Calculated properties

- cesium potassium gold phosphide CsKAuP (space group Ama2, no. 40): GGA-PBEsol formation energy -0.5 eV atom⁻¹